RbCs2TeH in P4/mmm | LDA | mean atomic volume: 34.9 Å^3/atom
HfPtGa2 in Cmcm | HSE06 | mean atomic volume: 16.6 Å^3/atom
Sc5Al2N7 in R-3m, +1.5% biaxial strain in the (0001) plane | PBEsol | mean atomic volume: 10.6 Å^3/atom
rhombohedral Sc4Au3In in R-3m, #166, 3 GPa | MACE-MPA-0 (machine-learned potential) | mean atomic volume: 19.9 Å^3/atom
WNb5 in Cmmm | HSE06 | mean atomic volume: 17.4 Å^3/atom
monoclinic HfSnPt2Se8 in P2/m, #10, under uniaxial strain of -2.4% in the [100] direction | vdW-DF-cx | mean atomic volume: 23.3 Å^3/atom
L21 HfRh2Al | LAK | mean atomic volume: 15.8 Å^3/atom
tetragonal Cs2CaH2F2 in I4/mmm, #139, 4 GPa | optB88-vdW | mean atomic volume: 20.0 Å^3/atom